Computed values

[r2SCAN ΔSCF on r2SCAN+rVV10 geometries] monoclinic HfO2(-111) fluorinated to 18.3 F atoms/nm², surface Hf atom (bonded to 4 F and O, and to 2 N of the adsorbate; 0.3 Å above the adsorbate-free surface's top heavy atom) beside intact adsorbed Sn(NMe2)4, surface coverage 0.76 nm⁻² (remark: its lab check passed, but had no case like this; the surface is metastable, as it has a lower form; a bond of the surface opens; less sure for a transition metal in a compound): Hf 4f7/2 XPS shift due to initial-state effects, measured from the substrate's own peak = 0.56 eV